DFT results

Q: What does SevenNet-l3i5 (machine-learned potential) give for HgSnSeTe (R3m)?
A: The elastic tensor component C44 is 5.21 GPa.

Task: estimate the PBE+D3(BJ) result for orthorhombic Cd₂Hg₂Cl₃I₅ (No. 25) ((001) in-plane biaxial strain of +3%, no out-of-plane cell relaxation).
Answer: avg. NN distance r_NN 2.725 angstrom, distance from cadmium to the closest atom in its first coordination shell 2.543 angstrom and largest Cd–ligand distance in the first coordination shell 2.837 angstrom

Task: estimate the GGA-PBEsol result for rhombohedral Zn₂HfSiO₆ (No. 146).
Answer: ρ 7.096 g/cm³, avg. NN distance r_NN 1.878 angstrom, a 5.096 angstrom, lattice constant c 13.52 angstrom and average Hf-site bond length (6 nearest neighbors) 2.086 angstrom

Task: estimate the PBE+rVV10L result for NbAg (Pmma) (on the lattice of MoAg).
Answer: density of electronic states g(E) within roughly 0.2 eV on either side of the Fermi level 0.566 states/eV per atom and Fermi-surface average of v_F 4.887 10⁵ m/s

Q: What does PET-MAD-S 1.6+D3(BJ) (machine-learned potential) give for monoclinic ordered In₀.₆Ga₀.₄Sb (No. 8) (+2.4% [100] uniaxial strain)?
A: The E_strain is 4.172 meV/atom and the uniaxial stress (tension positive) is 1.757 GPa.

Q: What does LDA give for alpha-Si₃N₄?
A: The a is 7.738 angstrom, the lattice constant c is 5.608 angstrom, the ρ is 3.204 g/cm³ and the avg. NN distance r_NN is 1.724 angstrom.
As measured, it has a = 7.818, c = 5.591 Å (α, single crystal, X-ray diffraction) and a density of 3.17 g/cm³ (trigonal).

Q: What does GGA-PBE give for monoclinic ordered Hf₀.₅Ti₀.₅B (No. 11) ((001)-plane biaxial strain: +1%)?
A: The density of electronic states g(E) within roughly 0.2 eV on either side of the Fermi level is 0.520 states/eV per atom, the E_strain is 2.863 meV/atom and the average in-plane stress (σ_xx + σ_yy)/2 (tensile > 0) is 4.244 GPa.

Q: What does LDA give for a two-dimensional (2D) nanosheet of ReTe₂?
A: The wavenumber of the lowest-lying optical phonon at the Brillouin zone centre (negative if imaginary) is 124.0 cm-1.